Simulation summary

With binary-encounter-Bethe (BEB) theory on G0W0 levels//ωB97X-D3(BJ), we obtain for gaseous Rh(acac)(C2H4) (name: (acetylacetonato)(ethylene)rhodium) (remark: not checked against measurements) a maximum of the total ionization cross section σ_ion(E) for electron collisions of 30.1 Å² and an electron energy at the ionization cross section maximum of 76 eV.

With optB88-vdW//rev-vdW-DF2, we obtain for MoO2Cl2* → MoO2Cl* + Cl* on Mo(321) already carrying 5.4 × 10¹⁴ Si adatoms/cm² (1.11 nm² cell) (remark: the same calculation in rev-vdW-DF2 missed its lab check on clean surfaces' barriers; the barrier may be too high, as the path starts above the reactants' lowest state) a transition-state energy referenced to the vapor-phase reactant of -3.29 eV.

With r2SCAN + one-dimensional multiphonon theory with HSE06 coupling, we obtain for Sr on Hf's site in HfO2 in Pca21 (net spin 1 μB at charge -1 and 0 μB at charge -2) (remark: one charge is never the lowest (negative U); from an extrapolated curve; near or past the s-wave limit, so it only shows fast capture; such values missed their lab check badly, and real capture can be far faster) a direct MPE hole capture cross section at 300 K (initial charge -2) of 1.4e-14 cm².

Calculations on the reaction O-H* + (O)2SiCl2* → (O)3SiCl* + HCl (later ligand exchange; following O-H* + SiCl4 → O-SiCl3* + HCl and then O-H* + O-SiCl3* → (O)2SiCl2* + HCl; the grafted Si is bonded to two O of the surface) on hydroxylated α-Al2O3(0001), with 15.3 bridging OH per nm² (1.37 nm² cell) with transition-state theory on HSE06-D3(BJ)//r2SCAN+rVV10 (remark: r2SCAN+rVV10 missed its lab check on barriers; the products lie above the transition state) yield a log₁₀(k/s⁻¹) for barrier crossing at 100 °C of 7.6, a log₁₀(k/s⁻¹) for barrier crossing at 200 °C of 8.7, a log₁₀(k/s⁻¹) for barrier crossing at 300 °C of 9.4 and a log₁₀(k/s⁻¹) for barrier crossing at 400 °C of 9.8.